{"formula": "(110)-oriented cubic NiCuAl2 surface", "sg": "Fm-3m", "case": "10.3 Å film", "xc": "EAM (force field)", "surface formation energy [J m-2]": 1.2}
{"formula": "(101)-oriented tetragonal NbV4Mn5 surface", "sg": "P4/mmm", "case": "11.3 Å film", "xc": "HSE06", "remark": "doubtful: it includes the strain energy of another functional's geometry", "surface formation energy [J m-2]": 3.8}
{"formula": "(110)-oriented cubic ScNi surface", "sg": "Pm-3m", "case": "4.4 Å film", "xc": "PBEsol", "surface formation energy [J m-2]": 1.4}
{"formula": "Ti2MoMn3", "sg": "P4/mmm", "case": "(110) surface, 8.3 Å film", "xc": "r2SCAN", "remark": "doubtful", "surface formation energy [J m-2]": 2.3}